crystal; case; functional; remark; result
Si(100)-2×1 saturated with one NH2 and one H per dimer (NH2 groups aligned on one side of the row); band of the umbrella of CH3 bonded to Si (3 modes per cell) at the reacting site after the step N-H* + SiMe3(NMe2) → N-SiMe3* + HNMe2, 1.2 nm² surface cell; rev-vdW-DF2; the product may have lower forms; harmonic wavenumber (intensity-weighted mean) 1231 cm-1
a-SiO2 with 4.1 surface OH sites per nm²; "band of the symmetric C-H stretch of CH2 bonded to two C (mixed with the symmetric C-H stretch of CH3 bonded to O; one mode per cell) at the reacting site after the step O-H* + Si(nPr)(OMe)3 → O-Si(nPr)(OMe)2* + MeOH, 1.5 nm² surface cell"; r2SCAN+rVV10; "such values missed their lab check in r2SCAN+rVV10; one small patch, and a learned potential made the glass; the product may have lower forms"; "harmonic wavenumber 3010 cm-1; anharmonic wavenumber (Morse estimate) 2880 cm-1; harmonic wavenumber with D in place of H 2190 cm-1"